With r²SCAN+rVV10, we obtain for the band of the C-H stretch of CH3 bonded to N (the highest in wavenumber of 4 such; one mode per cell) at the reacting site after the step Hf(NMe2)4 → Hf(NMe2)3* + NMe2* on Ru(0001), with a quarter layer of O in hcp hollows (2×2) (1.0 nm² supercell) (remark: such values missed their lab check in r2SCAN+rVV10; the product may have lower forms) a harmonic wavenumber of 3094 cm-1, an anharmonic wavenumber (Morse estimate) of 2967 cm-1 and a harmonic wavenumber with D in place of H of 2285 cm-1. Calculations on the reaction AlCl2* → AlCl* + Cl* (decomposition of an adsorbed fragment; the group's Cl moves to a surface Si atom that is two bonds from its site, and its Al atom bonds to a surface Si atom that is bonded to its site) at the two atoms of one dimer (Si-AlCl2 and Si-Cl) on Si0.5Ge0.5(001)-(2×1) at the Si in-plane lattice parameter (ε = −2.0%), otherwise clean (surface cell area 2.36 nm²) with transition-state theory on HSE06-D3(BJ)//r²SCAN+rVV10 (remark: r2SCAN+rVV10 missed its lab check on barriers; one random arrangement of the alloy; the surface rearranged as it relaxed) yield a log10 of the rate constant of crossing the barrier in s⁻¹ (400 °C) of 11.0, a log10 of the rate constant of crossing the barrier in s⁻¹ (600 °C) of 11.2, a log10 of the rate constant of crossing the barrier in s⁻¹ (800 °C) of 11.3 and a log10 of the rate constant of crossing the barrier in s⁻¹ (1000 °C) of 11.4. Calculations on the reaction Hf(NH2)CpCl* → Hf(NH2)Cl* + (Cp)* on Hf/N-terminated HfN(100) with r²SCAN+rVV10//rev-vdW-DF2 (remark: the same calculation in rev-vdW-DF2 missed its lab check; a much lower path may exist) yield an activation barrier from the adsorbed reactant of 1.36 eV. With r²SCAN+rVV10//rev-vdW-DF2, we obtain for Rh(Me-amd)(CO)2 adsorbed on Rh(111) precovered with 1.9 Me-amd per nm² (1.57 nm² cell, Me-amd: N,N'-dimethylacetamidinate) (remark: the same calculation in rev-vdW-DF2 missed its lab check on clean surfaces; a ligand is bound by another atom than usual; the slab's lower magnetic state isn't used; it binds differently on the clean surface) a change in adsorption energy from the clean surface (positive if weaker) of 0.22 eV. With r²SCAN+rVV10, we obtain for Cr_1 on clean AlN(10-10) (remark: this method missed its lab check on barriers; assumes that the spin changes freely along the path) a hopping diffusion barrier in the easiest direction of 0.229 eV and a hopping diffusion barrier in the second easiest direction of 0.994 eV. Calculations on the polar Pca2₁ phase of ZrO2 with 6.25 cat.% Sn ((001) epitaxial film, biaxial strain of 0%, alloy modelled by one Zr30Sn2O64 SQS, spatially uniform switching via a tetragonal structure) with DFT (PBEsol) (remark: the same calculation in r2SCAN+rVV10 missed its lab check; real films switch at far lower fields) yield an intrinsic coercive field from the path's steepest slope (forward) of 9.0 MV/cm and an intrinsic coercive field from the path's steepest slope (backward) of 10.5 MV/cm. Calculations on dissociation of adsorbed CO into adsorbed C and O atoms on the Al/Ru-terminated RuAl(110) surface with harmonic transition-state theory on RPBE//rev-vdW-DF2 yield a log10 of the forward rate constant in s⁻¹ (200 °C) of -10.2, a log10 of the forward rate constant in s⁻¹ (300 °C) of -6.3, a log10 of the forward rate constant in s⁻¹ (400 °C) of -3.6, a log10 of the backward rate constant in s⁻¹ (300 °C, per site at unit coverages) of -1.7 and a log10 of the reaction probability per collision from the gas (300 °C) of -5.8. With DFT (r2SCAN), we obtain for an isolated [100] nanowire with a diameter of 1.34 nm, made of Ru-Al compound Ru2Al3 (I4/mmm) (32 atoms per unit cell, composition Al19Ru13, T = 300 K, transport along the wire axis, projected onto atomic spheres) (remark: magnetic here, unlike the bulk, perhaps spuriously; its moments gain little, and may vanish with more k-points; another spin state competes) a share of the ballistic conductance (on the undercoordinated atoms) of 84.0 %.